Task: estimate the r²SCAN result for SrCu$_{4}$Si$_{2}$(130) surface in Cmmm, orthorhombic.
Answer: specific surface energy 1.0 J m⁻²